rev-vdW-DF2 on r2SCAN+rVV10 geometries predicts that the reaction Si-CH3 + HBr → Si-Br + CH4 of one molecule with one Si-CH3 bond in hydrogenated amorphous silicon carbonitride (a-SiCN:H, 39 at.% H, Si36N22C28H54 cell) (at one 1.86 Å bond picked as typical, with the attacked Si bonded to 2 N and 2 C, and the leaving C to 3 H and 1 Si at angles of 110°, 111° and 112° to the bond) (remark: not checked against measurements; the glass is a bond-switching model) has an initial-state energy (molecule next to the bond) referenced to the free gas and the bare glass of -0.28 eV.